Simulation summary

crystal  space group  method  result
GeS  P-3c1  optB86b-vdW  sliding energy barrier 0.37 meV/Å^2; sliding barrier ΔE$_{slide}$ (larger value if there are two inequivalent gaps) 26.58 meV/Å^2
GaCrS3  P3c1  r2SCAN+rVV10  sliding energy barrier 0.44 meV/Å^2
KSrCa3Co8GaGe7  I4mm  r2SCAN+rVV10  sliding energy barrier 3.07 meV/Å^2; sliding barrier ΔE$_{slide}$ (larger value if there are two inequivalent gaps) 3.07 meV/Å^2
CoTaTe2  P21/c  r2SCAN+rVV10  sliding energy barrier 4.23 meV/Å^2; sliding barrier ΔE$_{slide}$ (larger value if there are two inequivalent gaps) 4.23 meV/Å^2
GaS  C2/m  r2SCAN+rVV10  sliding energy barrier 1.17 meV/Å^2; sliding barrier ΔE$_{slide}$ (larger value if there are two inequivalent gaps) 1.17 meV/Å^2
Mn(SCN)2  C2/m  r2SCAN+rVV10  sliding energy barrier 3.45 meV/Å^2; sliding barrier ΔE$_{slide}$ (larger value if there are two inequivalent gaps) 3.45 meV/Å^2
Y$_2$K$_2$S$_3$  R$\bar{3}$m  rev-vdW-DF2  sliding energy barrier 0.21 meV/Å^2; sliding barrier ΔE$_{slide}$ (larger value if there are two inequivalent gaps) 0.21 meV/Å^2
3R-TaS$_2$  -  vdW-DF-cx  sliding energy barrier 1.66 meV/Å^2; sliding barrier ΔE$_{slide}$ (larger value if there are two inequivalent gaps) 1.66 meV/Å^2